According to r²SCAN+D3(BJ), monoclinic AlSCl in No. 11 has a unit-cell edge length a of 5.377 angstrom, a lattice constant b of 3.642 angstrom and a unit-cell edge length c of 7.396 angstrom.

At the r2SCAN level, a Si atom occupying an Al lattice site (site 3 of 3) in rhombohedral Au8Al3 intermetallic in No. 167 (1 in every 12 substituted) shows a unit-cell edge length a of 7.794 angstrom, a unit-cell edge length c of 42.23 angstrom, a mean dopant-site bond length (CN = 10) of 2.771 angstrom and a lattice volume change on a per-atom basis of 0.196 %.

According to r2SCAN, CdZn7S6Se2 in P1 has a unit-cell edge length a of 3.890 angstrom, a lattice constant b of 6.773 angstrom and a unit-cell edge length c of 13.34 angstrom.

According to r2SCAN, orthorhombic titanium silicide (Ti2Si3) in No. 69 has a unit-cell edge length a of 6.884 angstrom, a lattice constant b of 7.056 angstrom and a unit-cell edge length c of 12.04 angstrom.